[r2SCAN molecular dynamics] carbon in #227, lattice C atom given an initial recoil energy, PKA bonded to 4 C, 184-atom supercell, T = 0 K, recoil about 3° off [111] and 3° from the direction to a bonded neighbor, impact parameter 0.1 Å with the C atom 1.5 Å ahead, single trajectory at a PKA energy of 35.7 eV: kinetic energy of the primary knock-on atom at 2.45 fs = 22.34 eV, kinetic energy of the primary knock-on atom at 3.79 fs = 5.05 eV, kinetic energy of the primary knock-on atom at 5.23 fs = 0.22 eV, kinetic energy of the primary knock-on atom at 7.05 fs = 1.43 eV, kinetic energy of the primary knock-on atom at 11.37 fs = 4.50 eV, kinetic energy of the primary knock-on atom at 16.95 fs = 5.45 eV
[transition-state theory on HSE06-D3(BJ)//r2SCAN+rVV10] SiOCH model surface of methylated a-SiO2 (2.8 Si-CH3/nm², 1.4 OH/nm²), reaction O-H* + Hf(OiPr)4 → O-Hf(OiPr)3* + iPrOH (Hf(OiPr)4 = tetraisopropoxohafnium), surface cell area 1.45 nm², p = 10 Pa (remark: r2SCAN+rVV10 missed its lab check on sticking probabilities; one patch of a glass that a learned potential made; the slab may have a lower form): activation energy for reaction out of the adsorbed state from the Arrhenius equation at 250 °C = 0.12 eV, log10 of the rate constant from the adsorbed state in s⁻¹ at 250 °C = 11.9, log10 of the rate constant of the reverse reaction in s⁻¹ at 250 °C = 7.0, log10 of the reaction probability per surface collision at 250 °C = 0.0
[B2GP-PLYP-D3(BJ)//ωB97X-D3(BJ)] gas-phase dissociative electron attachment e⁻ + BH2Ph → BH2⁻ + Ph (remark: not checked against measurements; a ground state's spin is unsure): thermochemical onset at 0 K = 4.98 eV
[DFT-r2SCAN] amorphous InGaZnO4 of low density (5.24 g/cm³), In atom (neighbours O at 2.12, 2.14, 2.16, 2.18, 2.26 and 2.42 Å; nearest metal In at 3.16 Å; 4.45 Å from the defect) at an O vacancy (charge +1; the missing O was bonded to 1 In, 1 Ga and 1 Zn; nearest metals In at 1.8 Å, Zn at 2.1 Å, Ga at 2.8 Å, In at 3.0 Å and Ga at 3.3 Å) (remark: a learned potential made the glass; this form is never the stable one in HSE06): s-like net spin within the atom's PAW radius = 0.003 electrons, atomic p spin population (PAW sphere) = 0.000 electrons, d component of the site-projected spin magnetisation (PAW sphere) = 0.000 electrons